Simulation summary

Calculations on W<sub>4</sub>S<sub>3</sub>Se<sub>5</sub> (P3m1, #156) (P3m1 order with 15% unlike pairs) with PBE+D3(BJ) yield a ΔE<sub>f</sub> of -0.69 eV atom⁻¹.
Calculations on a 2D slab of SnBiSbSe<sub>4</sub> with HSE06@PBE yield a theoretical bandgap of 0.79 eV.
Calculations on PbSi<sub>2</sub>N<sub>4</sub> (Pm, #6) with WC yield an electron effective mass m* of 0.38 m_e.
Calculations on LaYAl<sub>2</sub>O<sub>6</sub> (I-42m, #121) with PBEsol yield a wavenumber of the lowest-lying optical phonon at the Brillouin zone centre (negative if imaginary) of -123.9 cm⁻¹.